DFT results

Calculations on a neutral Mo vacancy in MoFeGa (P-62m) (27-atom cell, from the pure elements) with PBEsol yield a formation enthalpy of 2.2 eV.

With TM, we obtain for Ta4Rh5In (P4/mmm, No. 123) a density of states within about 0.2 eV of the Fermi energy of 0.729 states/eV per atom.

With HISS, we obtain for a NbZnGa(001) slab (P4/nmm, No. 129) (film thickness 13.6 Å) a density of states within about 0.2 eV of the Fermi energy of 0.342 states/eV per atom.

With PBEsol, we obtain for a neutral As-on-Al antisite (next to 1 As and 3 Sb) in In4Al4As3Sb5 (Cm) (32-atom cell) a computed energy gap between occupied and unoccupied states of 0.000 eV.

With r²SCAN+SOC, we obtain for Ag incorporated on the Si sublattice (next to 3 Co and 6 Ti) in TiCoSi (P-62m, No. 189) (site fraction 1/9) (remark: doubtful: the average over energy may be far from the value at the Fermi level itself, and can even change the other way) a density of states within about 0.4 eV of the Fermi energy of 0.675 states/eV per atom.

With PBEsol, we obtain for the (100) surface of CuCd2InS4 (I-42m) (14.1 Å film) an electron affinity of 4.2 eV.

Calculations on Ta3Nb4Mn (P4/mmm, No. 123) with r2SCAN yield an average volume per atom of 17 Å³/atom.

Calculations on La substituting for Ca in CaCo3B2 (P6/mmm) (1 in 6) with r2SCAN yield a unit-cell parameter a of 5.182 Å, a c-axis length of 2.753 Å, a doped-site bond distance d_avg, averaged over the 20 nearest neighbours of 2.951 Å and a per-atom volume change ΔV/V0 of 1.085 %.

With PBEsol, we obtain for a neutral vacancy on the Al sublattice (9-fold site) in BaPtAl6 (P4/mmm, No. 123) (32-atom cell, μi = μi(pure element)) a formation enthalpy of 2.0 eV.

Calculations on a sheet of TeAsCl (P63mc) (3 layers) with HISS yield a computed VBM–CBM gap of 0.0 eV.

With r2SCAN, we obtain for a neutral H interstitial defect in Hf3NbV8 (Cm, No. 8) (36-atom cell, μi = μi(pure element)) (remark: doubtful: the cells may differ in a second way, such as a distortion that only some of them made, so their differences needn't come from the stated change) a formation enthalpy of -1.0 eV.

With PBEsol, we obtain for V5Cr (P63/mmc, No. 194) a C33 of 300.7 GPa, a C44 of 70.94 GPa, a VRH Poisson's ratio of 0.332, a longitudinal acoustic velocity (polycrystalline average) of 6.861 km/s, a transverse acoustic velocity vT in polycrystalline form of 3.438 km/s and an elastic-constant Debye temperature TD of 487.7 K.

With GAM, we obtain for the neutral Y self-interstitial in Y2Au2In (P4/mbm, No. 127) (supercell size: 30 atoms) a density of states within about 0.4 eV of the Fermi energy of 0.640 states/eV per atom.

With HSE06, we obtain for Cr incorporated on the Mo sublattice (site 1 of 4) in TaMo4CN4 (P3m1, No. 156) (6.25% Cr doping) a density of states within about 0.4 eV of the Fermi energy of 0.284 states/eV per atom, a DOS spin polarization near EF of 0.88 %, a net spin magnetization integrated over the cell of 2.731 Bohr magnetons and a largest on-site spin moment of 2.710 Bohr magnetons.

Calculations on a HgGa2Po4(101) slab (I-42m, No. 121) (film thickness 5.5 Å) with HSE06 yield an ionization energy of 5.3 eV.

Calculations on As incorporated on the S sublattice in ordered BeS0.5Se0.5 (I-42d, No. 122) (site fraction 1/8) with PBEsol (remark: doubtful) yield a net spin magnetization integrated over the cell of 0.331 Bohr magnetons and a largest on-site spin moment of 0.092 Bohr magnetons.

Calculations on the neutral S self-interstitial in ordered Mg0.4Cd0.6S0.2Se0.8 (Cm, No. 8) (supercell size: 30 atoms) with HSE06 yield a computed largest Eg near the Fermi energy of 2.148 eV and a computed energy gap between occupied and unoccupied states of 2.148 eV.

With r²SCAN+SOC, we obtain for BaPt2CuAu2 (Cccm) a density of states within about 0.4 eV of the Fermi energy of 0.402 states/eV per atom and an energy of mixing ΔE_mix (reference states: BaPt2Au3 and BaPt2Cu3, both in space group P6/mmm) of -14.75 meV/atom.

With PET-MAD-S 1.6 (machine-learned potential), we obtain for Na3LiN12 (C2/m) a GH of 12.62 GPa, an isotropic Young's modulus in the Voigt–Reuss–Hill (VRH) scheme of 32.78 GPa, a largest normal-mode wavenumber at the simulation cell's Brillouin-zone center of 2201 cm-1, an energy of mixing ΔE_mix (reference states: LiN3 and NaN3, both in space group C2/m) of 10.60 meV/atom, a VRH Poisson's ratio of 0.299 and a longitudinal acoustic velocity (polycrystalline average) of 4.793 km/s.

Calculations on Nb5As4 (I4/m, No. 87) with r2SCAN yield a density of states within about 0.4 eV of the Fermi energy of 0.407 states/eV per atom.

Calculations on Ta3WC4 (C2/m, No. 12) with HISS+SOC yield a density of states within about 0.4 eV of the Fermi energy of 0.278 states/eV per atom.

Calculations on a ThPtIn(10-10) slab (P-62m, No. 189) (film thickness 6.5 Å) with r2SCAN yield a surface energy γ of 1.5 J/m².

With PBEsol, we obtain for neutral antisite Sc on the Hf sublattice (site 2 of 2) in Sc2Hf3NbN6 (C2/m, No. 12) (supercell size: 36 atoms) a density of states within about 0.4 eV of the Fermi energy of 0.261 states/eV per atom.

Calculations on a freestanding sheet of CrSCl (chromium sulfide chloride) (Pmmn, No. 59) (2-layer-thick film) with r²SCAN+rVV10 yield an average distance from each atom to its closest neighbor of 2.368 Å, a separation of the outermost nuclei along the surface normal of 12.65 Å and an average layer spacing d_avg of 7.343 Å.

Calculations on a SrNi2F6(11-20) slab (P-31m, No. 162) (film thickness 10.4 Å) with WC yield an ionization energy of 5.7 eV.

Calculations on neutral antisite As on the In sublattice (site 1 of 4) in ordered In0.5Al0.5As0.25Sb0.75 (Cm, No. 8) (supercell size: 48 atoms) with r2SCAN yield a mean outward NN displacement Δr around the defect of -0.008 Å and a largest displacement of a host atom of 0.076 Å.

With SOGGA, we obtain for Pt incorporated on the Ni sublattice (site 2 of 3) in Pd3Ni3GeSi5 (P4mm, No. 99) (site fraction 1/12) (remark: doubtful: it includes the strain energy of another functional's geometry) a ΔE_sub of -0.3 eV.

With PBEsol, we obtain for Y6In2C (Fm-3m) a density of states within about 0.2 eV of the Fermi energy of 0.701 states/eV per atom, a GH of 43.63 GPa, an isotropic Young's modulus in the Voigt–Reuss–Hill (VRH) scheme of 106.2 GPa, a C11 of 112.8 GPa, a C12 of 37.27 GPa and a C44 of 48.07 GPa.

Calculations on RbCaBrI2 (P21/m, No. 11) with LDA (remark: doubtful: it includes the strain energy of another functional's geometry) yield an enthalpy of formation of -2.0 eV per atom.

With r²SCAN+rVV10, we obtain for the (10-10) surface of SrAu6Si (R-3m) (9.7 Å film) (remark: doubtful: it includes the strain energy of another functional's geometry) a surface energy γ of 0.8 J/m².

Calculations on the neutral Rb self-interstitial in Rb2KCu3As2 (R-3m, No. 166) (32-atom cell, μi = μi(pure element)) with r²SCAN+SOC yield a formation enthalpy of 2.2 eV.

Calculations on NaAgGaAlO4 (I-4, No. 82) with MACE-MPA-0 (machine-learned potential) yield a GH of 34.43 GPa, an isotropic Young's modulus in the Voigt–Reuss–Hill (VRH) scheme of 91.04 GPa, a C11 of 133.4 GPa, a C12 of 61.96 GPa, a C13 of 72.92 GPa and a C33 of 93.40 GPa.